DFT results

Crystal, Space group, Functional, Remark, Magnetic moment per atom [Bohr magnetons per atom]
orthorhombic Dy11S16, No. 18, r2SCAN, 4f moments left out, 0.0
tetragonal Rh4Ni2Ce2B, No. 139, r2SCAN, -, 0.0
MgF2, Pbca, r2SCAN, -, 0.0
tetragonal Ga8Mg16Ag7LiTe32, No. 121, HSEsol, -, 0.0
kappa-Ga2O3, Pna21, r2SCAN, -, 0.0
GdCuGa2, Cmcm, BEEF-vdW, -, 1.8
tetragonal ordered Mg0.5Cd0.5S, No. 115, HSE06, -, 0.0
orthorhombic Al7Cu5Th, No. 44, r2SCAN, -, 0.0
hexagonal Pt5La, No. 191, r2SCAN, -, 0.0
trigonal BiHgAs, No. 156, r2SCAN, -, 0.0
2H-LiTaS2, P63/mmc, r2SCANh, -, 0.0
cubic SnGe26Te27, No. 225, HSEsol, -, 0.0
tetragonal Al3Ir4Li, No. 139, r2SCAN, -, 0.0
orthorhombic ZnBeTa, No. 74, r2SCAN, -, 0.0
monoclinic Ti12Pb7SrO32, No. 8, HSE06+D3, -, 0.0
rhombohedral ordered Mg0.5Zn0.5Te0.5Se0.5, No. 160, HSE06, -, 0.0